DFT results

When an isolated osmium adatom at an A step on Os(0001) is calculated with transition-state theory on RPBE with r2SCAN+rVV10's prefactor (remark: the same calculation in r2SCAN+rVV10 missed its lab check on barriers), the step-down hop rate per path at 25 °C is 6.3e-05 s⁻¹, the step-down hop rate per path at 100 °C is 0.15 s⁻¹, the step-down hop rate per path at 250 °C is 1100 s⁻¹ and the step-down hop rate per path at 400 °C is 160000 s⁻¹.